DFT results

MnB11S12O54 (No. 1) was studied in r2SCAN+rVV10, where its volume per atom equals 10.8 Å3/atom.
KAgTeS3 (No. 14) was studied in r2SCAN+rVV10, where its volume per atom equals 25.9 Å3/atom.
Within r²SCAN, HgZn2O3 (mercury zinc oxide) (No. 43) is found to have a volume per atom of 13.4 Å3/atom.
Within r2SCAN+rVV10, Ag2In2TeSe3 (No. 5) is found to have a volume per atom of 29.0 Å3/atom.
Within r2SCAN+rVV10, CrSn24Ge7Te32 (No. 160) is found to have a volume per atom of 30.9 Å3/atom.
Hf2Pt3 intermetallic (No. 139) was studied in r²SCAN, where its volume per atom equals 17.6 Å3/atom.
Ti3SnO8 (Immm) was studied in HSE, where its volume per atom equals 10.7 Å3/atom.
Within r2SCANh, Hf8Sn7O32N (No. 69) is found to have a volume per atom of 12.1 Å3/atom.